Simulation summary

one Mo atom on free-standing monolayer 1H-WSe2 with a vacancy of one W and three of its Se neighbours (cut from the upper face) (where it lands from above) was studied in r2SCAN+rVV10 (remark: this method missed its lab check), where its vertical displacement from the sheet midplane, upward positive equals 0.25 angstrom.
Within optB88-vdW//r2SCAN+rVV10, the reaction Mo(C6H6)2 → Mo(C6H6)* + C6H6 at a full inhibitor layer of acetic acid (bound by AcOH + NH2* → C2H3O2* + NH3; 4.3 per nm²) on amorphous Si3N4 with 4.3 NH2 and 4.3 NH per nm² (1.16 nm² cell) (remark: not checked against measurements; a structure isn't fully relaxed; from a constrained structure, not a true saddle; its edge-sharing tetrahedra may be unusually reactive; one patch of a glass that a learned potential made; the slab has a lower form; the true top may be higher) is found to have a transition-state energy relative to the separated reactants of 0.37 eV and a ΔE_TS = E_TS(with inhibitor) − E_TS(without inhibitor), best site on each surface of -0.65 eV.
an O vacancy near the interface of amorphous HfO2 on amorphous InGaZnO4 (5.2 Å into the amorphous InGaZnO4 from interface 2, at a site bonded to 1 Ga + 2 In) was studied in r2SCAN (remark: one site in one model; a metastable level in HSE06; the glass itself may hold the carrier; includes a wider rearrangement of the stack; not converged with the cell's size; the same calculation in HSE06 missed its lab check), where its (+1/0) charge transition level above the a-InGaZnO₄ VBM equals 0.98 eV.
Within TASK on r2SCAN geometries, SiGe:Al (F-43m, N_Al = 3.7×10²⁰ cm⁻³, 1.56% of Ge sites) (long-range-ordered alloy, regularly spaced neutral dopants, constrained to the pristine r2SCAN cell, no SO coupling) (remark: not checked against measurements) is found to have a distance of E_F below the VB edge (undoped host, equal number of holes, jellium countercharge) of 0.213 eV.
(benzene)(1,3-cyclohexadiene)ruthenium adsorbed on bare Mo(110) (coverage 0.89 × 10¹⁴ cm⁻², molecular state) was studied in rev-vdW-DF2 (remark: the same calculation in r2SCAN+rVV10 missed its lab check; partly dissociated, with a bond stretched by over 18%), where its adsorption energy (negative if bound) equals -3.33 eV.
Within HSE06 on r2SCAN geometries, an In atom (bonded to 6 O; to 5 O without the defect; 3.82 Å from the defect) at interstitial H (charge -1; as H on metal; nearest metals In at 1.9 Å, In at 2.1 Å, Ga at 2.2 Å, Zn at 3.0 Å and Zn at 3.1 Å) in amorphous In-Ga-Zn oxide (In:Ga:Zn = 5:1:3) (remark: such values missed their lab check, which had only other elements; a learned potential made the glass; usually not the lowest form at this charge) is found to have a ¹¹⁵In nuclear quadrupole coupling constant (C_Q) of -181 MHz.
Within r2SCAN, an O atom (bonded to 1 In, 2 Ga and 1 Zn; 2.55 Å from the defect) at an O vacancy holding one H (charge -1; as H on metal; the missing O was bonded to 2 Ga and 1 Zn; nearest metals Ga at 1.6 Å, Zn at 1.6 Å, Ga at 1.9 Å, Zn at 3.6 Å and Ga at 3.8 Å) in amorphous InGaZnO₄ (a-InGaZnO₄) (remark: such values missed their lab check; a learned potential made the glass; metals trap two of the electrons, and in HSE06 such forms are almost never as stable as charge +1; includes a lasting rearrangement of the glass) is found to have a ¹⁷O quadrupole coupling C_Q (eQV_zz/h) of 5.00 MHz and an EFG tensor asymmetry of 0.68.
the reaction Mo(CO)6(g) + 4 SiH3Cl(g) → MoSi2(s) + 2 SiCl2(g) + 6 CO(g) + 6 H2(g) was studied in optB88-vdW//rev-vdW-DF2 (remark: this method missed its lab check, putting depositions too far uphill), where its electronic reaction energy ΔE_r equals 6.33 eV, its free energy change of the reaction at 200 °C, 1 bar of each gas equals 0.18 eV, its free energy change of the reaction at 300 °C, 1 bar of each gas equals -0.97 eV and its free energy change of the reaction at 400 °C, 1 bar of each gas equals -2.12 eV.
w-Al₀.₆₇Sc₀.₃₃N:Ga with Ga at 8.33% of cation sites ((0001) film, ε_xx = ε_yy = +2%, single SQS cell (Al₂₈Sc₁₆Ga₄N₄₈)) was studied in r2SCAN+rVV10 (remark: not checked against measurements), where its unit-cell dimension a equals 3.331 angstrom and its c equals 4.884 angstrom.
the reaction Sc(acac)* → Sc* + acac* on Sc/Si-terminated ScSi(010) (axes c < a < b) (acac: acetylacetonate) was studied in harmonic transition-state theory on RPBE//rev-vdW-DF2 (remark: the program warned about an electronic state), where its log₁₀ of the forward rate constant k_f (s⁻¹) at 200 °C equals -12.6, its log₁₀ of the forward rate constant k_f (s⁻¹) at 300 °C equals -8.0, its log₁₀ of the forward rate constant k_f (s⁻¹) at 400 °C equals -4.7 and its log10 of the reverse rate coefficient in s⁻¹ per surface site at 300 °C, for unit coverages of the reacting species equals 13.1.
atomic Ti adlayer on N/Ti-terminated TiN(100) (A = 1.07 nm²) was studied in r2SCAN+rVV10//rev-vdW-DF2 (remark: not checked against measurements; lies above a mixture of thinner and denser layers in rev-vdW-DF2; may include the slab's own magnetism), where its mean formation energy per adsorbate under Ti-rich conditions (μ_Ti of the bulk solid) at 9.3 nm⁻² equals 0.27 eV.
Within harmonic transition-state theory on RPBE//rev-vdW-DF2, the reaction Ir(MeCp)* + O* → Ir(cyclo[C(CH2)CHCHCHCH])* + OH* on Ir(111) (remark: the barrier may be too low, as DFT didn't follow the whole path) is found to have a log10(k_f/s⁻¹) at 200 °C, per site at unit coverages of -1.3, a log10(k_f/s⁻¹) at 300 °C, per site at unit coverages of 1.0, a log10(k_f/s⁻¹) at 400 °C, per site at unit coverages of 2.7 and a log10 of the reverse rate coefficient in s⁻¹ per surface site at 300 °C, for unit coverages of the reacting species of 7.9.
Within transition-state theory on optB88-vdW//r2SCAN+rVV10, Hf(NO3)4 adsorbed on a full inhibitor layer of bis(dimethylamino)dimethylsilane (bound by SiMe2(NMe2)2 → SiC6H17N2* + ½ H2; 1.9 per nm²) on clean Ru(0001) (supercell area of 1.57 nm²) (remark: not checked against measurements; the inhibitors move aside, over an unknown barrier; with estimated vibrations) is found to have an activation energy for molecular desorption from the Arrhenius equation at 250 °C of 2.65 eV, a log10 of the molecular desorption rate constant in s⁻¹ at 150 °C of -12.8, a log10 of the molecular desorption rate constant in s⁻¹ at 250 °C of -6.8 and a log10 of the molecular desorption rate constant in s⁻¹ at 350 °C of -2.7.
NiAs-type SnIr [P6₃/mmc] (relaxed using the r2SCAN functional) was studied in LAK + Boltzmann transport with a constant mean free path (remark: not checked against measurements), where its transverse orbital magnetoresistance Δρ/ρ at Bλ = 100 T nm (averaged over three axes) equals 1.0 %, its transverse orbital magnetoresistance Δρ/ρ at Bλ = 1000 T nm (averaged over three axes) equals 26 %, its longitudinal orbital magnetoresistance Δρ/ρ at Bℓ = 100 T nm, averaged over three axes equals 0.43 % and its longitudinal orbital magnetoresistance Δρ/ρ at Bℓ = 1000 T nm, averaged over three axes equals 9.7 %.
N2O adsorbed on hydroxylated β-Ga2O3(010), with 5.8 terminal OH and 5.8 bridging OH per nm² (coverage 0.73 per nm², intact) was studied in HSE06-D3//r2SCAN+rVV10 (remark: not checked against measurements), where its adsorption energy (negative if bound) equals -0.31 eV.
Interstitial Hf in diamond cubic Si [Fd-3m] (net spin 2 μB at charge +2 and 3 μB at charge +1) was studied in r2SCAN (remark: the spin is unsure; such values missed their lab check), where its emission FWHM at 0 K for electron capture in charge state +2 equals 0.10 eV.
Within HSE06-D3(BJ)//r2SCAN+rVV10, the reaction SiH2Cl2(g) → SiHCl2* + H* (dissociative adsorption) at two neighbouring atoms of a step's edge (bare C and bare C) on 4H-SiC(0001) with bilayer-height steps and H termination away from the reaction site (surface supercell of 2.62 nm²) (remark: r2SCAN+rVV10 missed its lab check on barriers; a spin crossing wasn't calculated) is found to have an activation energy with respect to the adsorbed reactant of 0.18 eV, a transition-state energy relative to the separated reactants of -0.27 eV, an activation energy for the back reaction of 3.83 eV and an overall kinetic barrier (largest cumulative energy climb between any state and a later one) of 0.18 eV.
The Si_O defect in alpha-BeO was studied in r2SCAN (remark: this charge state isn't settled), where its shortest Si–O separation, defect charge +6 equals 1.60 angstrom, its silicon displacement from the lattice site in the +6 charge state equals 2.58 angstrom, its shortest Si–O separation, defect charge +4 equals 1.69 angstrom, its silicon displacement from the lattice site in the +4 charge state equals 1.22 angstrom, its shortest Si–Be separation, defect charge 0 equals 1.97 angstrom and its silicon displacement from the lattice site in the 0 charge state equals 0.09 angstrom.
Within HSE06-D3(BJ)//r2SCAN+rVV10, the reaction O-H* + Mo(C6H6)2 → O-Mo(C6H6)(C6H6·H)* on a-SiO₂ with a surface OH coverage of 4.1 per nm² (supercell area of 1.45 nm²) (remark: r2SCAN+rVV10 missed its lab check on barriers; a lower path may exist; a structure isn't fully relaxed; one patch of a glass that a learned potential made; the slab has a lower form) is found to have a transition-state energy relative to the separated reactants of 0.15 eV.
Within LDA on r2SCAN+rVV10 geometries, yttrium substituted on the zirconium site at the 180° domain wall on (010) in ferroelectric Pca2_1 ZrO₂ (tetragonal mode preserved across the wall, polar layers in registry, charge state -1, defect at (0, 0, 0) in the nonpolar parent cell, one defect per 54 Å² of wall, wall motion with O remaining inside its cation tetrahedron) (remark: not checked against measurements; uncorrected for its images' field, which can attract the wall) is found to have an energy barrier for the domain wall to step through the defect in the easier direction of 0.044 eV, an activation energy for the domain wall to step through the defect (harder direction) of 0.233 eV, a largest overall uphill energy for the domain wall to get past the defect, easier of the two directions of 0.381 eV and an overall energy barrier for the domain wall to pass the defect, harder direction of 0.382 eV.
the gas-phase reaction HfI4 + Si(NH2)4 → Hf(NH2)I3 + SiI(NH2)3 (second reactant: a molecular model of an amino group; surface modeled: silicon nitride) was studied in ωB97X-D3(BJ) (remark: another of the model's groups binds in the highest saddle, which may lie too low), where its entropy change from separated reactants to the transition state on the singlet potential energy surface at 298 K and 1 bar equals -183.5 J/(mol K) and its ZPE contribution to ΔH‡ relative to the separated reactants on the singlet surface equals 8.2 kJ mol⁻¹.
The B–vacancy complex in Co [Fm3̄m] (ferromagnetic, B next to 12 Co, including the vacancy's formation, B taken from α-rhombohedral B) was studied in r2SCAN on rescaled RPBE geometries (remark: not checked against measurements; this functional tends to overestimate metals' moments), where its E_sol (no ZPE) equals 1.47 eV.
The C_N defect in c-BN (energetically preferred configuration in each charge state) was studied in HSE06 (remark: not checked against measurements), where its defect level E(+1/0) − E_v, hydrostatic strain with ΔV/V₀ = -1.5% equals 0.224 eV, its defect level E(+1/0) − E_v, hydrostatic strain with ΔV/V₀ = +1.5% equals 0.309 eV, its (+1/0) transition level above the valence band maximum under -2% biaxial (001) in-plane strain, for the lowest-energy orientation equals 0.065 eV, its (+1/0) transition level above the valence band maximum under +2% biaxial (001) in-plane strain, for the lowest-energy orientation equals 0.173 eV, its defect level E(+1/0) − E_v in the most stable orientation, uniaxially stressed along [110] to -1% strain equals 0.163 eV and its defect level E(+1/0) − E_v in the most stable orientation, uniaxially stressed along [110] to +1% strain equals 0.228 eV.
The reaction O-H* + Hf(MeCp)2Me2 → O-Hf(MeCp)2Me* + CH4 (Hf(MeCp)2Me2 = dimethylbis(methylcyclopentadienyl)hafnium) at a full inhibitor layer of (dimethylamino)trimethylsilane (bound by SiMe3(NMe2) + H* → SiC3H9* + C2H7N; 2.5 per nm²), less one molecule per cell, on amorphous HfO2 with 6.7 OH per nm² (1.19 nm² cell) was studied in ωB97M-V//r2SCAN+rVV10 (remark: not checked against measurements; one patch of a glass that a learned potential made), where its transition-state energy relative to the separated reactants equals 0.23 eV, its energy barrier with respect to the adsorbed state equals 1.47 eV and its ΔE_TS = E_TS(with inhibitor) − E_TS(without inhibitor), best site on each surface equals 0.66 eV.
COS adsorbed on the bare (111) facet of Rh (coverage 1.01 per nm², reacted: split into CO (on Rh) and S (on Rh), 1 S-C bond opened) was studied in r2SCAN+rVV10 (remark: this method missed its lab check; other products may be lower), where its energy of reactive adsorption from the gas phase, negative for exothermic adsorption equals -4.20 eV.
a F monomer on Cu(110) was studied in r2SCAN+rVV10 (remark: this method missed its lab check on barriers), where its lowest hopping diffusion barrier equals 0.364 eV.
the gas-phase dissociative ionization e⁻ + CrO2Cl2 → CrOCl2 + O⁺ + 2 e⁻ was studied in r2SCAN-D4//ωB97X-D3(BJ) (remark: not checked against measurements; the double hybrid and the other functionals disagree), where its thermochemical threshold E_th(0 K) equals 18.37 eV.
Within B2GP-PLYP-D3(BJ)//ωB97X-D3(BJ), the gas-phase dissociative ionization e⁻ + CBrI2 → CBrI⁺ + I + 2 e⁻ (remark: not checked against measurements) is found to have a thermochemical threshold E_th(0 K) of 10.21 eV.
N(CH3)2 adsorbed on Al-terminated Al3Ti(110) was studied in rev-vdW-DF2 (remark: this method missed its lab check), where its energy of formation from CH₄(g), NH₃(g) and H₂(g) equals 0.75 eV.
Within CCSD(T)//ωB97X-D3(BJ), the NH₂⁺ + Si(NH₂)₂ + 2e⁻ fragmentation channel of gas-phase Si(NH₂)₃ under electron impact (remark: not checked against measurements) is found to have a thermochemical threshold E_th(0 K) of 13.48 eV.
Within r2SCAN+rVV10 with HSE06 band edges, Mn on Al's site in AlSb [F-43m] (in the growth that favours it most, with chemical potentials relative to the elements of -0.43 eV for Mn and -0.3 eV for Al) (remark: the defect may not keep this charge in a larger cell; not checked against measurements) is found to have a ΔE_f(q = -2) with the Fermi energy at the VBM of 3.90 eV.
the reaction W((CH3)3CN)(N(CH3)2)* → W((CH3)3CN)* + N(CH3)2* on Si-terminated tetragonal WSi2(112) was studied in r2SCAN+rVV10//rev-vdW-DF2 (remark: the same calculation in rev-vdW-DF2 missed its lab check), where its transition-state energy relative to the adsorbed reactant equals 0.63 eV.